Q: What does r2SCAN meta-GGA give for double perovskite Sr$_2$HoNbO$_6$ (at 600 K)?
A: The phonon thermal conductivity is 1.7 W/mK, the isotopically pure κ$_{ph}$ is 1.7 W/mK, the lattice thermal conductivity at a crystallite size of 100 nm is 1.5 W/mK, the lattice thermal diffusivity α$_L$ is 0.60 mm²/s, the isochoric heat capacity Cv is 2.80 MJ/(m³ K) and the mode-heat-capacity-weighted average anharmonic linewidth as a percentage of frequency is 7.8.

Q: What does r2SCAN+rVV10 give for CuSbAs$_2$ (No. 122)?
A: The vibrational free energy at 50 K is 27 meV atom⁻¹, the vibrational free energy at 100 K is 22 meV atom⁻¹, the vibrational free energy at 200 K is 0.0 meV atom⁻¹, the vibrational free energy at 298 K is -33 meV atom⁻¹, the vibrational free energy at 600 K is -179 meV atom⁻¹ and the vibrational free energy at 1000 K is -431 meV atom⁻¹.